{"formula": "TiIrBr₆", "sg": "C2/c, monoclinic", "xc": "vdW-DF-cx", "largest on-site spin moment [μ_B]": 0.900}
{"formula": "Ta₂TiC₃", "sg": "P3̄m1, trigonal", "case": "phosphorus substituting for carbon (PC) (next to 3 Ta and 3 Ti), 1 of 12 replaced", "xc": "LDA", "density of states within about 0.4 eV of the Fermi energy [states/eV per atom]": 0.339}
{"formula": "CeLaTe₆", "sg": "Amm2, orthorhombic", "case": "atomically thin sheet, 1L", "xc": "PBE+D3(BJ)", "formation energy per atom [eV atom⁻¹]": -0.97}
{"formula": "FeNiB2", "sg": "Pmn21", "case": "(010) surface, 15.3 Å film", "xc": "PBEsol", "remark": "doubtful", "average nearest-neighbor distance [Å]": 1.944, "film thickness (nucleus to nucleus) [Å]": 14.15, "minimum distance between any two atoms [Å]": 1.808}
{"formula": "ordered GaTe₀.₅Se₀.₅", "sg": "R3m, rhombohedral", "case": "atomically thin sheet, 2L", "xc": "PBE+D3", "remark": "doubtful", "electron affinity (EA) [eV]": 3.64}
{"formula": "Ru₂NiSi₆", "sg": "Immm, orthorhombic", "case": "(100)-oriented surface, film thickness 5.8 Å", "xc": "PBE", "density of states within about 0.2 eV of the Fermi energy [states/eV per atom]": 0.469}
{"formula": "CuPt-ordered In₀.₅Ga₀.₅Sb", "sg": "R3m, rhombohedral", "case": "(112̄0)-oriented surface, film thickness 8.9 Å", "xc": "PBEsol", "calculated lowest direct band-gap energy E_dir [eV]": 0.872, "expt.": "bulk In0.5Ga0.5Sb (alloy, F-43m): band gap = 0.43 eV"}
{"formula": "Ga4AlAs5", "sg": "R3m", "case": "neutral Ga vacancy (site 3 of 4), 30-atom cell", "xc": "B3LYP", "calculated largest gap near EF [eV]": 0.532, "calculated HOMO-LUMO energy gap ΔEHL [eV]": 0.000, "expt.": "Al0.2Ga0.8As (alloy, F-43m): band gap = 1.7 eV (film, host layers of quantum well solar cell)"}
{"formula": "Cu3Au-type Cu₃Pt", "case": "(111)-oriented surface, film thickness 10.6 Å", "xc": "WC", "remark": "doubtful: it includes the strain energy of another functional's geometry", "specific surface energy [J/m2]": 1.70}
{"formula": "K₂PtH₄", "sg": "I4/mmm, tetragonal", "case": "(100)-oriented surface, film thickness 14.2 Å", "xc": "RPBE", "electron affinity (EA) [eV]": 2.15}
{"formula": "Hf3Ni2Si3", "sg": "Cmcm", "case": "neutral Hf interstitial, 48-atom cell, from the pure elements", "xc": "SevenNet-l3i5 (machine-learned potential)", "ΔEf [eV]": 3.09}
{"formula": "Li2BiNbO6", "sg": "R-3", "case": "(11-20) surface, 5.1 Å film", "xc": "MACE-MPA-0 (machine-learned potential)", "specific surface energy [J/m2]": 0.67}
{"formula": "Cs₃Mg₃BrCl₈", "sg": "Cm, monoclinic", "xc": "SevenNet-0 (machine-learned potential)", "transverse sound velocity vt of the polycrystalline aggregate [km s⁻¹]": 1.669, "Debye temperature from elastic constants [K]": 180.0}
{"formula": "NbMoSn₂S₅Se₃", "sg": "Cm, monoclinic", "xc": "LDA", "calculated energy band gap [eV]": 0.00}
{"formula": "zinc-blende gallium antimonide", "sg": "F4̄3m, cubic", "case": "(110)-oriented surface, film thickness 8.8 Å", "xc": "r²SCAN+D3(BJ)", "electron affinity (EA) [eV]": 4.04, "expt.": "electron affinity = 4.06 eV (single crystal, (110) face, photoelectric threshold minus gap)"}
{"formula": "ordered Ge₀.₂₅Si₀.₇₅", "sg": "P2/m, monoclinic", "case": "(001)-oriented surface, 13.4 Å slab, dangling bonds saturated with H", "xc": "PBE0@PBE", "IP [eV]": 5.10}
{"formula": "ordered Ba₀.₇₅Sr₀.₂₅Si₂", "sg": "R32, rhombohedral", "case": "germanium substituting for silicon (GeSi) (site 2 of 2), 1 of 16 replaced", "xc": "PET-OMAD-S (machine-learned potential)", "ΔE_sub [eV]": -0.17}
{"formula": "Cs₂AuCuO₂", "sg": "C2/m, monoclinic", "case": "(010)-oriented surface, film thickness 8.7 Å", "xc": "PBEsol", "electron affinity (EA) [eV]": 1.69}
{"formula": "LaPb3", "sg": "P4/mmm", "case": "under +1% of biaxial strain in the (001) plane", "xc": "LDA", "density of states within about 0.4 eV of the Fermi energy [states/eV per atom]": 0.624}
{"formula": "zirconium nitride fluoride", "sg": "P2₁/c, monoclinic", "case": "(001)-oriented surface, film thickness 5.3 Å", "xc": "PET-OMAD-S (machine-learned potential)", "specific surface energy [J/m2]": 2.14}
{"formula": "hafnium diselenide", "case": "atomically thin sheet", "xc": "HSE06", "electron affinity (EA) [eV]": 4.78}
{"formula": "Sc₂GaBi₃", "sg": "P6̄m2, hexagonal", "case": "neutral gallium self-interstitial (Gaᵢ), relative to the pure elements, supercell of 24 atoms", "xc": "WC", "remark": "doubtful: it includes the strain energy of another functional's geometry", "ΔEf [eV]": 0.16}
{"formula": "ordered BaZr₀.₇₅Ti₀.₂₅O₃", "sg": "Im3̄m, cubic", "xc": "r²SCAN+D3(BJ)-ATM", "enthalpy of mixing ΔH_mix from the Pm3̄m end members BaTiO₃ and BaZrO₃ [meV atom⁻¹]": 7.793}
{"formula": "NiCuZn2", "sg": "Pmmm", "case": "(110) surface, 4.2 Å film", "xc": "r2SCAN", "remark": "doubtful", "density of states within about 0.2 eV of the Fermi energy [states/eV per atom]": 0.542}